Calculated properties

a perovskite SrZrO3 supercell of 8 formula units with 2 Sr replaced by Gd and another 1 Sr removed (lowest-energy configuration found, zero stress, space group Pm, pseudocubic axes with a ≤ b ≤ c) was studied in LDA (remark: not checked against measurements), where its cell length a equals 4.000 Å, its unit cell parameter b equals 4.027 Å, its c lattice parameter equals 4.039 Å, its cell volume per formula unit equals 65.05 Å^3, its mean bridging-anion bond angle between neighbouring octahedra equals 151.1 deg and its maximum deviation from 90° of the angles between lattice vectors equals 1.2 deg.
Within ωB97M-V//r2SCAN+rVV10, the ligand transfer F* + AlCl(CH3)2 → Cl* + AlF(CH3)2, which hands Cl to a top Zr atom (originally bonded to 5 F and 3 O; already with 2 Cl in place of as many F) on fluorinated monoclinic ZrO2(-111), with 18.0 F per nm² (1.33 nm² cell) (remark: r2SCAN+rVV10 missed its lab check on barriers; a more strongly bound state lies off this path; the ligand ends on another atom; the starting surface has a lower form; the surface is metastable, as it has a lower form) is found to have an overall energy barrier, desorption included (largest energy rise from any state to any later state) of 1.63 eV.
Within HSE06 at r2SCAN's lattice, Al on In's site in bixbyite In2O3 (space group Ia-3) (charge 0, S6 symmetry, local vibrational mode: the only one, in a phonon gap) (remark: its lab check passed, but had no case like this) is found to have a harmonic vibrational wavenumber of 275 cm^-1.
a Ga vacancy near the interface of pseudomorphic Al0.25Ga0.75N on GaN(0001) (4.2 Å into the Al0.25Ga0.75N from interface 1, the Ga face, (0001), of GaN against Al0.25Ga0.75N, at a site bonded to 4 N) was studied in HSE06 (remark: one site in one model; the defect moves or rebonds away from this site; not converged with the cell's size; this method missed its lab check), where its (+3/0) charge transition level above the VBM of Al0.25Ga0.75N equals 0.98 eV and its distance below the Al0.25Ga0.75N CBM of the Fermi level at which charge states +3 and 0 have equal formation energy equals 2.73 eV.
the metathesis reaction IrCl(CO)3 + Al(C2H5)3 → Ir(C2H5)(CO)3 + Al(C2H5)2Cl in the gas phase was studied in PBE0-D3(BJ)//ωB97X-D3(BJ) (remark: not checked against measurements), where its enthalpy barrier at 298 K with respect to the free reactants on the singlet potential energy surface equals -50.5 kJ/mol.
Within RPBE on r2SCAN geometries, Mn_i in tetragonal Ta4N5 (space group I4/m) is found to have a magnetic moment on the Mn atom of 3.68 Bohr magnetons.
Ir_i in hexagonal Ti2AlN (space group P6_3/mmc) was studied in r²SCAN, where its magnetic moment on the Ir atom equals 0 Bohr magnetons, its Ω_rel equals 12.4 Å^3, its d_min(Ir-Al) equals 2.28 Å and its d_min(Ir-Ti) equals 2.58 Å.
The V_O-V_O complex in baddeleyite-type hafnium dioxide (first O site 4-coordinate by Hf, mean 2.20 Å, second O site 3-coordinate by Hf, mean 2.08 Å, spin-only moments 0 μB (charge +2) and 1 μB (charge +1), charge +2 in a higher-lying local minimum) was studied in HSE06 (remark: the pair isn't bound at some charges; the host also self-traps holes; such values missed their lab check), where its PL band width W(0 K) for hole capture by the +1 state equals 0.45 eV.
gaseous Fe(CO)3(NH3) (name: amminetricarbonyliron) was studied in binary-encounter-Bethe (BEB) theory on G0W0 levels//ωB97X-D3(BJ) (remark: not checked against measurements), where its total electron ionization (EI) cross-section maximum equals 17.5 Å² and its energy of the electron-impact ionisation cross-section maximum equals 93 eV.
An O atom (neighbours Ga at 1.84 Å (which has 4 O), Ga at 1.96 Å (4 O), Ga at 2.08 Å (6 O); 2.44 Å from the defect) at interstitial H (charge -1; as H on metal; nearest metals Ga at 1.6 Å, Ga at 1.9 Å, Ga at 2.9 Å, Ga at 3.0 Å and Ga at 3.4 Å) in amorphous Ga2O3 was studied in r2SCAN ΔSCF (remark: not checked against measurements; a learned potential made the glass; usually not the lowest form at this charge; includes a lasting rearrangement of the glass; without the cell's charged background, about 0.2 eV higher per unit of positive charge), where its ΔEB(O 1s) with respect to the pristine-film O average equals -0.88 eV.
single Nb atom on suspended 1H-MoS2 monolayer with three S-column vacancies surrounding a single ring (at the saddle point for penetration through the sheet) was studied in r2SCAN+rVV10, where its distance from the sheet's mid-plane equals 0.00 Å, its net Bader charge of Nb equals 0.64 e, its μ_Nb (Hirshfeld) equals 0.08 Bohr magnetons, its total spin moment of the cell equals 1 Bohr magnetons, its d_min(Nb–Mo) equals 2.28 Å and its structural deformation energy of the sheet equals 1.55 eV.
Within rev-vdW-DF2, an ordered monolayer of the phosphonic acid C11H26NO3P (R-PO(OH)2 → RPO3H* + ½ H2, R = 11-aminoundecyl) on bare W(110) surface (1-molecule cell, 3.54 molecules/nm²) (remark: not checked against measurements) is found to have a grafting energy per molecule from the vapour onto the ungrafted surface (favourable when negative) of -3.62 eV, a ΔE_rxn per unit area (vs uncoated surface + gas, negative if exothermic) of -12.8 eV/nm² and a WF of the uncoated surface of 5.06 eV.
(0001)-oriented wurtzite-type Zn0.67Mg0.33O between Mo-terminated MoN(0001) electrodes at zero bias (8 cation planes thick, ordered alloy with zigzag chains of the rarer cation, NiAs-type MoN strained to fit the film, single domain) was studied in PBEsol on r2SCAN+rVV10 geometries (remark: the same calculation in HSE06 missed its lab check; an interface reacted; carriers spilled into the film in r2SCAN+rVV10, so barriers and fields reflect a pinned band edge, not the interface), where its φBn at the interface where P points from the electrode into the film equals -0.54 eV, its electron Schottky barrier height with polarization pointing toward the interface equals -0.92 eV, its φBp at the interface where P points from the electrode into the film equals 2.17 eV and its hole SBH at the interface on the head side of the polarization vector equals 2.55 eV.
Within r²SCAN, a Ga atom (bonded to 4 O; 3.81 Å from the defect) at an O vacancy holding one H (charge -1; as H on metal; the missing O was bonded to 1 In, 1 Ga and 2 Zn; nearest metals In at 1.7 Å, Zn at 2.1 Å, Zn at 2.2 Å, Ga at 2.6 Å and Ga at 3.5 Å) in amorphous In-Ga-Zn oxide (In:Ga:Zn = 1:1:2) (remark: not checked against measurements; a learned potential made the glass; metals trap two of the electrons, and in HSE06 such forms are almost never as stable as charge +1; without the cell's charged background, about 0.2 eV higher per unit of positive charge; with the core hole its sign may differ) is found to have an initial-state Ga 1s core-level binding energy shift relative to the Ga average in the defect-free film of -0.34 eV and a defect-induced initial-state shift in the Ga 1s binding energy of the same atom of -0.03 eV.
Within PBE0-D3(BJ)//ωB97X-D3(BJ), the In(CH3)2Br···BBr2CH3 product complex formed by gas-phase ligand exchange between In(CH3)3 and BBr3 (multiplicity: singlet) (remark: not checked against measurements) is found to have a H − H(separated reactants) at 298 K of -182.9 kJ/mol.
a layer of Ir adatoms on the Ir(100) surface (periodic surface cell of 1.19 square nanometres) was studied in optB88-vdW//rev-vdW-DF2 (remark: not checked against measurements), where its mean formation energy per adsorbate at 0.8 per nm², against Ir(s) equals 0.74 eV and its mean formation energy per adsorbate at 13.4 per nm², against Ir(s) equals -0.03 eV.
monoclinic P21/c HfO2 co-doped with Sc (3.12%) and P (3.12%) on the cation sublattice (0 GPa, Hf30ScPO64 quasirandom supercell, single configuration) was studied in r2SCAN+rVV10 (remark: not checked against measurements), where its relative energy with respect to the ferroelectric Pca2_1 phase equals -41.9 meV per formula unit.
An ordered monolayer of the alkene C8H7F9 (Si-H* + R-CH=CH2 → Si-CH2CH2R*, R = 1H,1H,2H,2H-perfluorohexyl) on Si(111), with one H on each top Si atom (3.13 molecules per nm², 2 per cell) was studied in rev-vdW-DF2 (remark: this kind of calculation missed its lab check; such changes were mostly too negative), where its ΔΦ (vacuum level shift, no band bending) equals 0.33 eV.
A Hf atom (in C12H33HfN4, which has no bond to the surface; bonded to 4 N) of reacted Hf(NEtMe)4 (turned into C12H33HfN4 (with H from the slab, with no bond to the surface)) on Ru(0001) with 1 ML of H in fcc sites (at a coverage of 0.63/nm²) was studied in r2SCAN+rVV10 (remark: other products may be lower), where its shortest Hf–N bond length equals 1.99 Å, its maximum bond distance r_max(Hf–N) equals 2.34 Å and its height above the topmost non-hydrogen atom of the adsorbate-free surface equals 4.7 Å.
30° Shockley partial dislocation with an O interstitial in cubic C (carbon) (space group Fd-3m) (Burgers vector 1/6⟨112⟩, line along ⟨110⟩, glide plane (111), core structure: glide set, with its core atoms paired along the line, one defect per 10.1 Å of line) was studied in dielectric-dependent r2SCAN hybrid on r2SCAN geometries (remark: the same calculation in r2SCAN missed its lab check in Si), where its dislocation binding energy of the defect with charge 0, positive if attractive equals 5.06 eV.
The Na_Mg-Ti_Mg complex in rock-salt magnesia (charge state +1) was studied in r²SCAN (remark: such values missed their lab check), where its ΔEB(O 1s) relative to the perfect crystal (initial state, mean of 2 atoms 1.5 Å from the defect centre) equals 1.31 eV, its ΔEB(O 1s) relative to the perfect crystal (initial state, mean of 2 atoms 2.5 Å from the defect centre) equals 1.45 eV, its ΔEB(O 1s) relative to the perfect crystal (initial state, mean of 2 atoms 2.6 Å from the defect centre) equals -0.10 eV, its ΔEB(O 1s) relative to the perfect crystal (initial state, mean of 2 atoms 3.3 Å from the defect centre) equals 1.24 eV and its ΔEB(O 1s) relative to the perfect crystal (initial state, mean of 2 atoms 3.4 Å from the defect centre) equals -0.18 eV.
Within r²SCAN, a Ga atom (bonded to 4 O; 2.84 Å from the defect) at an O vacancy (charge 0; the missing O was bonded to 2 In and 1 Ga; nearest metals Ga at 1.5 Å, In at 1.7 Å, In at 2.5 Å, Ga at 2.8 Å and Zn at 3.1 Å) in amorphous In-Ga-Zn oxide (In:Ga:Zn = 2:3:1) (remark: not checked against measurements; a learned potential made the glass; with the core hole its sign may differ) is found to have an initial-state Ga 1s core-level binding energy shift relative to the Ga average in the defect-free film of -0.07 eV and a defect-induced initial-state shift in the Ga 1s binding energy of the same atom of -0.01 eV.
Within r2SCAN+rVV10//rev-vdW-DF2, the reaction Rh(CH2CHCHCH2)(Cp)* → Rh(Cp)* + CH2CHCHCH2* on Rh(111) precovered with 5.7 NH per nm² (periodic surface cell of 1.57 square nanometres) (remark: the same calculation in rev-vdW-DF2 missed its lab check on clean surfaces' barriers; the barrier may be too high, as the path starts above the reactants' lowest state; the saddle has no imaginary mode on a rigid slab; DFT didn't follow the whole path; the slab's lower magnetic state isn't used; the clean surface's value is doubtful) is found to have a transition-state energy relative to that on the clean surface, both referenced to the gas phase of 2.12 eV.
a bilayer of α-In2Se3-type Ga2Te3 (fourfold side down) in AbBcA BcCaB stacking (stacking written from the bottom layer up, anion sites capitalized) was studied in rev-vdW-DF2 with spin-orbit coupling (remark: not checked against measurements; rough, as the gap is nearly or fully closed; a layer's own planes slip at some shifts, so it may keep its form only by symmetry), where its absolute Γ-point VBM position (referenced to the vacuum above) equals -5.155 eV, its proportion of the valence-band-edge state localised in layer 1 from the bottom equals 2 %, its proportion of the valence-band-edge state localised in layer 2 from the bottom equals 98 %, its CBM energy vs. the upper vacuum level (at 0.96 of Γ→M) equals -5.276 eV, its contribution of layer 1 from the bottom to the conduction band minimum equals 65 % and its contribution of layer 2 from the bottom to the conduction band minimum equals 35 %.